At the DFT (r2SCAN) level, the (011) surface of double perovskite La2O6PtZn shows an E_surf of 1.31 J m⁻². According to DFT (r2SCAN), the (31-1) surface of BeGeAsP (Cc) has an E_surf of 1.08 J m⁻². According to DFT (r2SCAN), the (110) surface of Rh2SiSr2 (C2/c) has an E_surf of 0.84 J m⁻². According to DFT (r2SCAN), the (103) surface of CaP2Rh2 (I4/mmm) has an E_surf of 0.83 J m⁻². At the DFT (r2SCAN) level, the (111) surface of Ga3PdZr2 (Cm) shows an E_surf of 1.56 J m⁻². At the DFT (r2SCAN) level, the (331) surface of NbTi2Zn (Fm-3m) shows an E_surf of 2.03 J m⁻². At the DFT (r2SCAN) level, the (001) surface of Er5Pd2Sc2Sn2 (Imm2) shows an E_surf of 1.16 J m⁻². According to DFT (r2SCAN), the (100) surface of Ag4Ba (C2/m) has an E_surf of 0.66 J m⁻².